DFT results

tin platinum telluride (SnPtTe₄) [P2/m, monoclinic] was studied in PBEsol, where its bulk modulus equals 59 GPa. lithium magnesium mercury fluoride (Li₂MgHgF₆) [R3, rhombohedral] was studied in MACE-MPA-0 (machine-learned potential), where its average volume per atom equals 11.9 Å^3/atom. In₃Sn₂ intermetallic [P3̄m1, trigonal] was studied in r2SCAN+SOC, where its mean density of states in a window of roughly ±0.2 eV centred on E_F equals 0.459 states/eV per atom. Within optB86b-vdW, zinc-blende CdSe [F-43m] (-1.5% uniaxial strain along [110]) (remark: without LO-TO splitting) is found to have an ω_max(Γ) of 166 cm-1. Measurements on unstrained CdSe (zincblende, F-43m) find a zone-centre TO phonon of 169 cm⁻¹ (300 K). NbZrMo4 [F-43m] was studied in MACE-MPA-0 (machine-learned potential), where its average volume per atom equals 17.6 Å^3/atom. Within DSH+SOC, rubidium indium thallium selenide (RbIn₂TlSe₄) [P6̄m2, hexagonal] (under biaxial strain of +2% in the (101̄0) plane) is found to have a theoretical direct band gap of 1.848 eV. Si2CN4 [Aea2] (+1.5% shear strain between [001] and [100]) was studied in r2SCAN, where its theoretical energy band gap equals 4.93 eV. Within PBEsol, Al2RuPd [Fm-3m] is found to have a mean density of states in a window of roughly ±0.2 eV centred on E_F of 0.345 states/eV per atom. Within PET-OMAD-S (machine-learned potential), NbAl₅ intermetallic [R3̄c, rhombohedral] is found to have a bulk modulus of 101 GPa. Within PBEsol, TiTa₂Nb₅ intermetallic [I4/mmm, tetragonal] (fixed TiTa₂W₅ cell) is found to have an electrical resistivity at 300 K of 19.2 μΩ·cm. Within vdW-DF, Cs2SnHgBr6 [R-3] is found to have a theoretical energy band gap of 0.71 eV. Within LDA, titanium platinum phosphide (TiPt₅P) [P4/mmm, tetragonal] is found to have an average volume per atom of 14.8 Å^3/atom. Be₂Hg₂STe₃ [Pmm2, orthorhombic] was studied in MS-PBEl, where its average volume per atom equals 26.3 Å^3/atom. Within r2SCAN, indium gallium aluminum phosphide (InGa₂Al₃P₆) [P3m1, trigonal] is found to have an average volume per atom of 21.3 Å^3/atom. Within PET-OMat-S (machine-learned potential), B4P3Sb [Amm2] (-0.75% uniaxial strain along [100]) is found to have an average volume per atom of 13.3 Å^3/atom. rutile VO2 [P42/mnm] was studied in optB86b-vdW+U, where its net magnetization equals 0.33 μB/atom.